Calculated properties

AM05 gives the Ta-Cu compound TaCu (P4/nmm, tetragonal) a density of states within about 0.2 eV of the Fermi energy of 0.762 states/eV per atom and a mean carrier speed at the Fermi energy of 4.524 10⁵ m/s.

rVV10 gives NbMo2ReS8 (Pmm2) a density of states within about 0.4 eV of the Fermi energy of 0.434 states/eV per atom.